First-principles data

BaIn2Ir4Sn4 in I-42m / sX-LDA / theoretical Eg 0.00 eV
SrPtGa3 in I4mm, Zn substituting for Pt, 1 in 5 / rev-vdW-DF2 (remark: doubtful: it includes the strain energy of another functional's geometry) / substitution energy E_sub 1.29 eV
indium gallium nitride (In3GaN4) in I-42m, no. 121 / DFT-r2SCAN / unit cell dimension a 4.877 Å / c 9.707 Å
RhAl3 intermetallic in P63/mmc, no. 194, (11-20) surface, 10.6 Å thick / HISS / mean density of states in a window of roughly ±0.2 eV centred on EF 0.202 states/eV per atom
LaIrZn intermetallic in Pnma, no. 62, (100) surface, 10.6 Å thick / DFT-PBEsol / E_vac − EF 4.12 eV
HBiSe2O6 in Cmc21, sheet, 2 layers / rVV10 (remark: doubtful) / conduction band minimum below the vacuum level 2.98 eV
TiVIn in I4mm / AM05 / mean density of states in a window of roughly ±0.4 eV centred on EF 1.169 states/eV per atom / spin polarization ratio near the Fermi energy -0.83 % / largest atomic spin magnetic moment 0.806 μB
tin germanide (SnGe7) in C2/m, no. 12, Ge_{i}^{0} center, periodic cell with 32 atoms / DFT-HSE06 / mean density of states in a window of roughly ±0.4 eV centred on EF 0.081 states/eV per atom
cadmium mercury sulfide (Cd2HgS3) in Imm2, no. 44 / DFT-r2SCAN / photon energy at which the absorption coefficient reaches 10 μm⁻¹ 2.518 eV / reflectance (589 nm) 21.19 % / n at 589 nm 2.665 / k (589 nm) 0.308 / n at 193 nm 2.284 / k (193 nm) 1.696
MgRhPdZn intermetallic in F-43m, no. 216 / r2SCAN+SOC / mean density of states in a window of roughly ±0.2 eV centred on EF 0.294 states/eV per atom / mean Fermi velocity ⟨vF⟩ 6.826 10⁵ m/s
CuFSeSr in P4/nmm, no. 129, Na_{Sr} center, 25% Na doping / MS-PBEl (remark: doubtful) / total spin moment ms of the cell 0.319 μB / largest atomic spin magnetic moment 0.040 μB
HfRuSb in F-43m / DFT-PBEsol / volume 20.3 Å3/atom
D019 Co3Pt in P63/mmc, no. 194, (0001) surface, 8.2 Å thick / DFT-r2SCAN / average nearest-neighbor distance 2.452 Å / extent of the slab's atomic coordinates along the surface normal 6.279 Å / shortest interatomic distance 2.410 Å
Cd7MgSe3Te5 in Cm, no. 8, As_{Se} center (site 1 of 2), 1 out of 6 / DFT-r2SCAN / substitution energy E_sub 2.12 eV
Fe3Co2Ni intermetallic in P4mm, no. 99, (110) surface, 5.2 Å thick / DFT-PBEsol / mean density of states in a window of roughly ±0.2 eV centred on EF 1.139 states/eV per atom / spin polarization ratio near the Fermi energy -67.51 % / largest atomic spin magnetic moment 2.931 μB
CuGePSe in R3m / OFR2 / theoretical Eg 0.00 eV
NbPt6In intermetallic in P4/mmm, no. 123, Sc_{Nb} center, 1 out of 4 / DFT-HSE06 / mean density of states in a window of roughly ±0.4 eV centred on EF 0.315 states/eV per atom
gold bismuth oxide (AuBiO2), (001)-cut slab, ca. 12 Å thick, in the ordered crystal's own setting, outermost Bi sites occupied by As / DFT-PBEsol / conduction band minimum below the vacuum level 4.42 eV
Zn3Ga2Ge3N8 in P-4, neutral Ge vacancy (site 2 of 2), 32-atom cell / DFT-r2SCAN / average outward movement of the atoms coordinating the defect site 0.248 Å / maximum change in position of a host atom 0.252 Å
manganese titanium selenide (Mn2TiSe4) in P-1, no. 2 / DFT-PBEsol / mean density of states in a window of roughly ±0.4 eV centred on EF 0.680 states/eV per atom / spin polarization ratio near the Fermi energy -2.79 % / largest atomic spin magnetic moment 3.197 μB
Y5PdIn4 intermetallic in P4/mmm, no. 123, (110) surface, 5.0 Å thick / HISS / E_vac − EF 3.27 eV
WRuCu2Al6 in Amm2, (010) surface, 6.4 Å film / HISS+SOC (remark: doubtful: it includes the strain energy of another functional's geometry) / surface energy γ 1.51 J/m^2
mercury zinc sulfide (HgZnS2) in Pmn21, no. 31 / DFT-r2SCAN / conduction-band effective mass 0.11 m₀
scandium bismuth selenide (Sc2BiSe) in R3m, no. 160 / PET-OMAD-S (machine-learned potential) / volume 22.7 Å3/atom
YScIn2N4 in I-4m2, (100) surface, 7.1 Å film / DFT-PBEsol / conduction band minimum below the vacuum level 3.21 eV
zirconium silicide (Zr2Si) in I4/mcm, no. 140, Sr_{Zr} center, 1 out of 16 / DFT-r2SCAN / mean density of states in a window of roughly ±0.4 eV centred on EF 0.665 states/eV per atom
Ag5Cu in P-3m1, (10-10) surface, 12.3 Å film / DFT-r2SCAN / average nearest-neighbor distance 2.719 Å / extent of the slab's atomic coordinates along the surface normal 12.03 Å / shortest interatomic distance 2.479 Å
Cr3C2 in R-3c / MACE-MPA-0 (machine-learned potential) / wavenumber of the lowest-lying optical phonon at the Brillouin zone centre (negative if imaginary) 66.76 cm⁻¹
TiW intermetallic in Cmme, no. 67, (110) surface, 7.7 Å thick / DFT-PBEsol / E_vac − EF 3.94 eV
francium molybdenum silver bromide (Fr2MoAgBr6) in Fm-3m, no. 225 / DFT-HSE06 / theoretical widest band gap in the vicinity of the Fermi level 2.123 eV / theoretical electronic gap between occupied and empty levels 2.123 eV / largest atomic spin magnetic moment 2.575 μB
AsCl5Fr2 in I4mm, no. 107, Te_{Cl} center (site 2 of 2), 1 out of 20 / r2SCAN+rVV10 (remark: doubtful: it includes the strain energy of another functional's geometry) / substitution energy E_sub 3.01 eV
Ge2Mg2PSb3 in C2, no. 5 / DFT-HSE06 / bulk elastic modulus 50 GPa